DFT results

* NaLiY2Se4 [C2/m, #12], (010) surface, 6.1 Å thick film: vdW-DF2 (remark: doubtful: it includes the strain energy of another functional's geometry) surface energy 0.89 J/m2
* CoRhAl [P3m1, #156], (11-20) surface, 5.4 Å thick film: revPBE (remark: doubtful: it includes the strain energy of another functional's geometry) surface energy 1.72 J/m2
* C40 VSi2 [P6222], (0001) surface, 8.5 Å film: PET-OMat-S (machine-learned potential) surface energy 1.98 J/m2
* Zr2TiN3 [Immm, #71], (001) surface, 14.1 Å thick film: MACE-MPA-0 (machine-learned potential) surface energy 2.30 J/m2
* Sc2InGaN4 [P4/mmm, #123], (110) surface, 4.5 Å thick film: GGA-PBEsol surface energy 1.01 J/m2
* MoPt2-type VNi2, (110) surface, 10.2 Å thick film: optB86b-vdW (remark: doubtful: it includes the strain energy of another functional's geometry) surface energy 2.60 J/m2
* LiMgN [Pnma], (001) surface, 5.0 Å film: GGA-PBE (remark: doubtful: it includes the strain energy of another functional's geometry) surface energy 1.75 J/m2
* Pt3Cd [Pm-3m, #221], (111) surface, 11.5 Å thick film: r²SCAN surface energy 1.35 J/m2
* SnGe3Te4 [Cm, #8], (010) surface, 6.3 Å thick film: PET-MAD-S 1.6 (machine-learned potential) surface energy 0.42 J/m2
* monoclinic ZrO2, (001) surface, 10.4 Å thick film: GGA-PBE (remark: doubtful: it includes the strain energy of another functional's geometry) surface energy 1.20 J/m2 [measured: ZrO2 (monoclinic, P21/c): mean surface energy = 1.9 J/m² (surface enthalpy, derived from calorimetric data)]
* hexagonal Li3P, (10-10) surface, 3.6 Å thick film: GGA-PBEsol surface energy 0.97 J/m2
* VMoN2 [P-3m1, #164], (10-10) surface, 9.7 Å thick film: PET-OMat-S (machine-learned potential) surface energy 1.89 J/m2
* HgZnS2 [R3m], (11-20) surface, 8.1 Å film: PET-OMat-S (machine-learned potential) surface energy 0.21 J/m2
* NbWCN [P3m1], (11-20) surface, 8.7 Å film: LDA (remark: doubtful: it includes the strain energy of another functional's geometry) surface energy 3.69 J/m2
* Pb2SSe [R-3m, #166], (11-20) surface, 8.5 Å thick film: WC (remark: doubtful: it includes the strain energy of another functional's geometry) surface energy 0.36 J/m2
* CsRbAu2Se2 [Amm2, #38], (010) surface, 7.2 Å thick film: GGA-PBE surface energy 0.13 J/m2
* B2 FeRh [Pm-3m, #221], (110) surface, 17.0 Å thick film: GGA-PBE surface energy 1.90 J/m2
* YNbO4 [P2/c], (001) surface, 10.6 Å film: GGA-PBE surface energy 0.82 J/m2
* B19 MoIr [Pmma], (100) surface, 6.7 Å film: PET-MAD-S 1.6 (machine-learned potential) surface energy 2.94 J/m2
* WGeSi [I4mm, #107], (110) surface, 9.3 Å thick film: PET-MAD-S 1.6 (machine-learned potential) surface energy 1.76 J/m2
* GaAl2NAs2 [Imm2], (100) surface, 7.6 Å film: PET-OMAD-S (machine-learned potential) surface energy 0.66 J/m2
* NaZn2Ga2 [I4/mmm, #139], (100) surface, 5.9 Å thick film: GGA-PBEsol (remark: doubtful: it includes the strain energy of another functional's geometry) surface energy 0.88 J/m2
* TaNbAsP [Pc], (010) surface, 14.5 Å film: r²SCAN surface energy 1.98 J/m2
* HfO2 [Pca21], (100) surface, 10.5 Å film: rev-vdW-DF2 (remark: doubtful: it includes the strain energy of another functional's geometry) surface energy 1.67 J/m2